Calculated properties

Within r²SCAN shifted to the HSE06 gap, α-Tb2S3 (remark: 4f levels left out) is found to have a calculated E_onset − E_g of 0.72 eV, a direct absorption onset at α = 10 μm⁻¹ of 2.79 eV, an α_dir(589 nm) of 1.3 per μm and a limiting efficiency of a 0.5-micrometre-thick solar cell based on the direct absorption spectrum of 14.2 %.
YTaNi2Sn2 [Pmn21] was studied in r²SCAN shifted to the HSE06 gap, where its calculated E_onset − E_g equals 0.46 eV, its direct absorption onset at α = 10 μm⁻¹ equals 1.21 eV, its α_dir(589 nm) equals 47 per μm and its limiting efficiency of a 0.5-micrometre-thick solar cell based on the direct absorption spectrum equals 8.9 %.